DFT results

PBE run on +1.5%-strained HO–Si(NH)–O–Si–CH3 dimer surface finished: strain and steric energy = 0.66 eV per dimer
PBE run on H3CO–Si–Si–Cl dimer with O inserted into the dimer bond finished: strain and steric energy = 0.11 eV per dimer
PBE run on H3C–Si–Si–OH dimer with one O atom inserted into the dimer bond finished: strain and steric energy = 0.08 eV per dimer, electron removal energy = 4.12 eV
PBE run on H–Si(O)–NH–Si(O)–F dimers at +2% strain finished: strain and steric energy = 1.14 eV per dimer, electron removal energy = 4.78 eV
PBE run on NH-bridged H2N–Si(O)(O)–NH–Si–OH dimer unit finished: strain and steric energy = 0.09 eV per dimer, electron removal energy = 3.35 eV
PBE run on HS-Si-O-Si-CN surface dimer (ε = +0.5%) finished: strain and steric energy = 0.46 eV per dimer, electron removal energy = 6.83 eV
PBE run on NC–Si–Si–Cl dimer with O inserted into the dimer bond finished: strain and steric energy = 0.58 eV per dimer
PBE run on surface of HO–Si(NH)(O)–CH2–Si–SH dimers strained by +0.5% finished: strain and steric energy = 1.46 eV per dimer, electron removal energy = 4.55 eV